Simulation summary

1. CsUO2(SeO3)Cl [#14], (001) face, O-terminated, with Cs beneath: r2SCAN outer atoms move out from slab middle (O) 0.01 Å
2. Sr3CaIrO6 [#167], (11-20) face, terminated by 2 Sr, with 2 O beneath: r2SCAN outer atoms move out from slab middle (Sr) -0.24 Å
3. 4H-SiC, defect pair of a sulfur atom occupying a carbon lattice site and a nitrogen atom occupying a carbon lattice site (S(C)–N(C)): r2SCAN transition level above valence band (+3/+2) 1.51 eV, transition level above valence band (+2/+1) 1.69 eV, transition level above valence band (+1/0) 2.56 eV
4. TlAgTe [#62], (101) face, Tl-terminated, with Tl and Te beneath, from the bulk band edges: HSE06 ionization potential 4.4 eV
5. Sr3P6O6N8 [#147], oxygen self-interstitial (O(i)): r2SCAN with HSE06 band edges emission width at 300 K (electron capture at charge -1) 0.79 eV
6. Ca3Al2Si3O12 [#230], manganese atom occupying an aluminum lattice site (Mn(Al)), in the growth that favours it most: r2SCAN with HSE06 band edges formation energy with Fermi level at valence band top (charge +1) -2.61 eV, formation energy with Fermi level at valence band top (charge 0) 0.21 eV, formation energy with Fermi level at valence band top (charge -1) 4.20 eV, formation energy with Fermi level at valence band top (charge -2) 11.65 eV
7. LiRuO2 [Pnnm], (301) surface, ending in half a plane of LiRuO2 over LiRuO2: r2SCAN outer atoms move out from slab middle (O) -0.17 Å, outer atoms move out from slab middle (Li) 0.23 Å, outer atoms move out from slab middle (Ru) -0.62 Å
8. Fe2RhPt [P4/mmm], (100) surface, ending in FeRh over FePt: r2SCAN work function 4.6 eV